First-principles data

monolayer GeS in the SnS structure (armchair strain: +4%, zigzag axis: fixed, ions relaxed, initial structure: polar) was studied in GGA-PBEsol (remark: not checked against measurements), where its VBM relative to the vacuum level above equals -4.876 eV and its E_CBM w.r.t. the vacuum above the top surface equals -3.419 eV.
N₂O precursor or reactant on an unpassivated cubic TaN (100) surface, distorted (molecularly adsorbed at 0.65 per nm²) was studied in r²SCAN+rVV10 (remark: the thin slab distorts; the surface is metastable, as it has a lower form; at best metastable, as a reacted form is lower in r2SCAN+rVV10), where its closest bonding distance of adsorbate N to surface Ta equals 1.89 angstrom, its closest bonding distance of adsorbate O to surface Ta equals 1.97 angstrom, its largest Δd(N-O) on adsorption equals 0.296 angstrom and its largest N-N bond length change, adsorbed minus free molecule equals 0.249 angstrom.
Within optB88-vdW//r²SCAN+rVV10, the reaction EtSH → SH* + C2H5* (EtSH = ethanethiol) on clean Cu(111) surface (cell footprint 0.88 nm²) (remark: not checked against measurements) is found to have a reaction energy from the separated reactants to the adsorbed products of -0.61 eV.
Y-doped antipolar orthorhombic Pbca Hf₀.₅Zr₀.₅O₂ with 6.25% Y on the cation sites and 1.56% charge-compensating O vacancies on the O sites (+3% biaxial strain relative to the polar phase's (001) plane, lowest-energy orientation for this phase, one Hf₁₅Zr₁₅Y₂O₆₃ SQS cell) was studied in GGA-PBEsol (remark: not checked against measurements), where its shortest cell edge in the pseudocubic setting equals 4.904 angstrom, its intermediate pseudocubic lattice constant equals 5.201 angstrom and its maximum pseudocubic lattice parameter equals 5.411 angstrom.
Within r²SCAN + a Boltzmann size-effect model, Al₈Mo₃ (space group C2/m) ((100)-oriented single crystal, current direction [010], completely diffuse boundary scattering at the surfaces) (remark: not checked against measurements; its bulk resistivity comes from a calculation that missed its lab check; it has a gap in HSE06, so may be no metal) is found to have a resistivity of a 5 nm wide square wire at 295 K of 2140 μΩ·cm, a resistivity of a 10 nm wide square wire at 295 K of 1350 μΩ·cm and a resistivity of a 20 nm wide square wire at 295 K of 906 μΩ·cm.
the gas-phase reaction e + Te(SH) → SH⁺ + Te + 2e was studied in r²SCAN-D4//ωB97X-D3(BJ) (remark: not checked against measurements), where its thermochemical onset at 0 K equals 12.74 eV.
A surface O atom (bonded to 4 Zr; 2.6 Å below the surface's top heavy atom; one of 6 alike) of surface-hydroxylated m-ZrO₂(-111) (4.5 OH_br/nm²) was studied in r²SCAN on r²SCAN+rVV10 geometries, where its O Bader charge (ground state) equals -1.33 e, its Bader charge on core-ionised O, counting the hole's positive charge equals -0.84 e and its spread of the O 1s initial-state shifts across like atoms (highest minus lowest) equals 0.06 eV.
Within DD-r²SCAN, Mg_Si–V_O in alpha-quartz SiO₂ (lowest-energy configuration for each charge state) (remark: not checked against measurements) is found to have a relaxation volume in charge state -2 with the Fermi level at the valence band maximum of 11.9 Å3, a relaxation volume of the defect with charge -2, electron chemical potential at the CBM of -29.4 Å3, a formation energy shift per percent of tensile biaxial (001) strain, q = -2, at E_F = E_V of -58 meV/%, a minimum ∂E_form/∂ε over orientations, uniaxial tension along [100] with lateral relaxation, charge state -2, Fermi level at E_v of -40 meV/% and a strain coefficient of the formation energy (tension positive) for uniaxial loading along [100] with free lateral relaxation, most positive over orientations, charge -2, Fermi level at E_V of -7 meV/%.